First-principles data

compound, case, functional, remark, 0 K thermochemical limit for the reaction [eV]
the gas-phase dissociative ionization e⁻ + SnF4(OH2) → SnF4 + H2O⁺ + 2 e⁻, -, CCSD(T)//ωB97X-D3(BJ), not checked against measurements, 13.23
gas-phase dissociative electron attachment e⁻ + LaCl3(PMe3) → LaCl2(PMe3)⁻ + Cl, -, PBE0-D3(BJ)//ωB97X-D3(BJ), not checked against measurements; a ground state's spin is unsure, 4.84
gas-phase dissociative electron attachment e⁻ + SnMe2(NMe2) → SnMe(NMe2) + CH3⁻, -, CCSD(T)//ωB97X-D3(BJ), not checked against measurements, 1.11
the gas-phase ion-pair formation e⁻ + VEt4 → VEt3⁺ (rearranged) + C2H5⁻ + e⁻, -, r2SCAN-D4//ωB97X-D3(BJ), not checked against measurements, 8.46
gas-phase ion-pair formation e⁻ + BCpMe2 → BMe2⁺ + Cp⁻ + e⁻, -, B2GP-PLYP-D3(BJ)//ωB97X-D3(BJ), not checked against measurements, 7.81
the gas-phase dissociative ionization e⁻ + Pt(CO)2(py) → Pt(CO)2 + pyridine⁺ + 2 e⁻, py: pyridine, B2GP-PLYP-D3(BJ)//ωB97X-D3(BJ), not checked against measurements, 9.85
the gas-phase ion-pair formation e⁻ + Pt(OH)(acac) → Pt(OH)⁺ + acac⁻ + e⁻, acac: acetylacetonato, r2SCAN-D4//ωB97X-D3(BJ), not checked against measurements, 10.18
gas-phase ion-pair formation e⁻ + La(OMe)3 → La(OMe)2⁺ + OCH3⁻ + e⁻, -, CCSD(T)//ωB97X-D3(BJ), not checked against measurements, 7.90
gas-phase dissociative electron attachment e⁻ + Ti(NMe2)2 → Ti(NMe2) + NMe2⁻, -, CCSD(T)//ωB97X-D3(BJ), not checked against measurements; a ground state's spin is unsure, 3.29
gas-phase dissociative ionization e⁻ + SiCl4(NHMe2) → SiCl4 + HNMe2⁺ + 2 e⁻, -, CCSD(T)//ωB97X-D3(BJ), not checked against measurements, 8.49
gas-phase dissociative electron attachment e⁻ + Mg(NMe2)2 → Mg(NMe2)⁻ + NMe2, -, CCSD(T)//ωB97X-D3(BJ), not checked against measurements, 1.75
gas-phase negative ion formation via e⁻ + TaCl₄(NiPr₂) → TaCl₃(NiPr₂)⁻ + Cl, -, PBE0-D3(BJ)//ωB97X-D3(BJ), not checked against measurements; a ground state's spin is unsure, 2.69
the gas-phase dissociative ionization e⁻ + SnCl3(O2CH) → SnCl2(O2CH) + Cl⁺ + 2 e⁻, -, CCSD(T)//ωB97X-D3(BJ), not checked against measurements, 16.45
the gas-phase dissociative ionization e⁻ + AlCl3(PMe3) → AlCl3 + PMe3⁺ + 2 e⁻, -, CCSD(T)//ωB97X-D3(BJ), not checked against measurements, 9.39
gas-phase dissociative ionization e⁻ + Hf(vinyl)(NMe2)3 → Hf(vinyl)(NMe2)2⁺ + NMe2 + 2 e⁻, -, B2GP-PLYP-D3(BJ)//ωB97X-D3(BJ), not checked against measurements, 9.62
the gas-phase dissociative ionization e⁻ + LaCl2(OEt) → LaCl(OEt)⁺ + Cl + 2 e⁻, -, B2GP-PLYP-D3(BJ)//ωB97X-D3(BJ), not checked against measurements, 10.53